LAK on r2SCAN geometries predicts that an O atom (bonded to 1 In and 2 Ga; 2.50 Å from the defect) at an O vacancy holding two H (charge 0; as two H on metals; the missing O was bonded to 3 In and 1 Ga; nearest metals Ga at 1.8 Å, In at 2.3 Å, In at 2.7 Å, In at 2.7 Å and In at 3.4 Å) in amorphous indium gallium zinc oxide with an atomic ratio of In:Ga:Zn = 3:1:1 (remark: such values missed their lab check; a learned potential made the glass) has a C_Q(¹⁷O) of 5.10 MHz.
r2SCAN with semicore states gives an O atom (bonded to 2 Ga and 1 Zn at 1.86 to 1.96 Å) in amorphous Ga-Zn mixed oxide with a molar Ga-to-Zn ratio of 1:1 (defect-free quenched configuration #2) (remark: such values missed their lab check; a learned potential made the glass) a C_Q(¹⁷O) of 4.89 MHz.
r2SCAN meta-GGA predicts that an O atom (bonded to 4 Zn; 3.88 Å from the defect) at interstitial H (charge -1; as H on metal; nearest metals Zn at 1.6 Å, Zn at 1.9 Å, In at 2.9 Å, Zn at 3.0 Å and Zn at 3.0 Å) in amorphous In-Zn oxide (In:Zn = 1:3) (remark: such values missed their lab check; a learned potential made the glass; usually not the lowest form at this charge) has a C_Q(¹⁷O) of 2.77 MHz and a η (EFG) of 0.83.
r2SCAN meta-GGA predicts that an O atom (bonded to 3 Ga and 1 Zn; 3.32 Å from the defect) at an O vacancy (charge 0; the missing O was bonded to 3 Ga; nearest metals Ga at 1.4 Å, Ga at 1.6 Å, Ga at 3.3 Å, Zn at 3.3 Å and Zn at 3.3 Å) in amorphous indium gallium zinc oxide with an atomic ratio of In:Ga:Zn = 1:3:2 (remark: such values missed their lab check; a learned potential made the glass) has a C_Q(¹⁷O) of -3.22 MHz and a η (EFG) of 0.19.
LAK on r2SCAN geometries predicts that an O atom (neighbours Zn at 1.93 Å (which has 4 O), Zn at 1.95 Å (4 O), Zn at 2.01 Å (5 O), In at 2.45 Å (4 O); 3.71 Å from the defect) at an O vacancy holding one H (charge -1; as H on metal; the missing O was bonded to 1 In, 1 Ga and 2 Zn; nearest metals Ga at 1.9 Å, Zn at 2.0 Å, Zn at 2.3 Å, In at 2.9 Å and Zn at 3.5 Å) in amorphous indium gallium zinc oxide with an atomic ratio of In:Ga:Zn = 1:3:6 (remark: such values missed their lab check; a learned potential made the glass; it may ionize in a larger cell; metals trap two of the electrons, and in HSE06 such forms are almost never as stable as charge +1) has a C_Q(¹⁷O) of -2.65 MHz and a η (EFG) of 0.53.
r2SCAN meta-GGA gives an O atom (bonded to 2 In and 1 Ga at 1.94 to 2.16 Å) in amorphous In-Ga mixed oxide with a molar In-to-Ga ratio of 2:1 (defect-free quenched configuration #1) (remark: such values missed their lab check; a learned potential made the glass) a C_Q(¹⁷O) of 4.51 MHz and a η (EFG) of 0.30.
r2SCAN meta-GGA predicts that an O atom (bonded to 1 In, 1 Ga and 1 Zn; to 2 Ga and 1 Zn without the defect; 2.72 Å from the defect) at an O vacancy holding one H (charge +1; as H on metal; the missing O was bonded to 1 In, 1 Ga and 1 Zn; nearest metals In at 1.7 Å, Ga at 2.1 Å, Zn at 2.2 Å, Zn at 2.8 Å and Ga at 3.0 Å) in amorphous InGaZnO4 generated with a cooling rate of 3 K/ps (remark: such values missed their lab check; a learned potential made the glass) has a C_Q(¹⁷O) of 5.32 MHz and a η (EFG) of 0.24.
r2SCAN meta-GGA predicts that an O atom (bonded to 1 In, 1 Ga and 2 Zn at 1.89 to 2.33 Å) in amorphous indium gallium zinc oxide with an atomic ratio of In:Ga:Zn = 2:2:1 (defect-free quenched configuration #2) (remark: such values missed their lab check; a learned potential made the glass) has a C_Q(¹⁷O) of 1.83 MHz and a η (EFG) of 0.17.
LAK on r2SCAN geometries predicts that an O atom (bonded to 4 In; 3.02 Å from the defect) at an O vacancy holding two H (charge +2; as one H on metal and a hydroxyl; the missing O was bonded to 2 In and 2 Ga; nearest metals Ga at 2.0 Å, In at 2.2 Å, Ga at 2.2 Å, In at 2.7 Å and Ga at 3.4 Å) in amorphous In-Ga oxide (In:Ga = 3:1) (remark: such values missed their lab check; a learned potential made the glass; the sign means little, as η is near 1) has a C_Q(¹⁷O) of 1.65 MHz.
HSE06 on r2SCAN geometries predicts that an O atom (neighbours Zn at 1.98 Å (which has 4 O), Zn at 1.99 Å (4 O), In at 2.19 Å (5 O), In at 2.40 Å (6 O); 2.53 Å from the defect) at interstitial H (charge -1; as H on metal; nearest metals In at 1.8 Å, In at 2.0 Å, Zn at 3.0 Å, Zn at 3.0 Å and Zn at 3.2 Å) in amorphous In-Ga-Zn oxide (In:Ga:Zn = 1:1:4) (remark: such values missed their lab check; a learned potential made the glass; usually not the lowest form at this charge; includes a lasting rearrangement of the glass; the sign means little, as η is near 1) has a C_Q(¹⁷O) of 2.85 MHz and a η (EFG) of 0.81.
LAK on r2SCAN geometries gives an O atom (bonded to 2 In and 2 Zn; 3.73 Å from the defect) at interstitial H (charge +1; as a hydroxyl; nearest metals In at 2.5 Å, In at 2.7 Å, In at 2.8 Å, Zn at 2.8 Å and In at 2.9 Å) in amorphous In-Ga-Zn oxide (In:Ga:Zn = 2:1:2) (remark: such values missed their lab check; a learned potential made the glass; includes a lasting rearrangement of the glass) a C_Q(¹⁷O) of -1.12 MHz.
LAK on r2SCAN geometries predicts that an O atom (bonded to 1 In and 2 Zn; 3.06 Å from the defect) at an O vacancy holding one H (charge +1; as H on metal; the missing O was bonded to 2 In and 1 Zn; nearest metals In at 2.0 Å, Zn at 2.1 Å, In at 2.2 Å, In at 3.1 Å and Zn at 3.7 Å) in amorphous In-Zn mixed oxide with a molar In-to-Zn ratio of 1:1 (remark: such values missed their lab check; a learned potential made the glass) has a C_Q(¹⁷O) of 4.22 MHz.
HSE06 on r2SCAN geometries predicts that an O atom (bonded to 1 In, 1 Ga and 1 Zn; to 1 In and 2 Ga without the defect; 1.71 Å from the defect) at interstitial H (charge +1; as a hydroxyl; nearest metals Ga at 2.4 Å, In at 2.6 Å, In at 2.9 Å, Zn at 3.0 Å and Ga at 3.1 Å) in amorphous indium gallium zinc oxide with an atomic ratio of In:Ga:Zn = 2:3:1 (remark: such values missed their lab check; a learned potential made the glass; includes a lasting rearrangement of the glass) has a C_Q(¹⁷O) of 3.46 MHz.
HSE06 on r2SCAN geometries predicts that an O atom (bonded to 4 In; 3.52 Å from the defect) at interstitial H (charge +1; as a hydroxyl; nearest metals In at 2.9 Å, In at 2.9 Å, In at 2.9 Å, In at 3.1 Å and In at 3.1 Å) in amorphous In2O3 (remark: such values missed their lab check; a learned potential made the glass) has a C_Q(¹⁷O) of -2.06 MHz.
LAK on r2SCAN geometries gives an O atom (bonded to 4 Zn at 1.97 to 2.09 Å) in amorphous Ga-Zn oxide (Ga:Zn = 1:5) (defect-free, quenched sample 1) (remark: such values missed their lab check; a learned potential made the glass) a C_Q(¹⁷O) of 1.35 MHz.
r2SCAN meta-GGA predicts that an O atom (bonded to 3 In and 1 Zn; 3.62 Å from the defect) at an O vacancy (charge 0; the missing O was bonded to 2 In and 1 Ga; nearest metals Ga at 1.5 Å, In at 1.8 Å, In at 2.5 Å, Ga at 3.4 Å and Zn at 3.5 Å) in amorphous indium gallium zinc oxide with an atomic ratio of In:Ga:Zn = 3:1:2 (remark: such values missed their lab check; a learned potential made the glass) has a C_Q(¹⁷O) of -2.09 MHz and a η (EFG) of 0.26.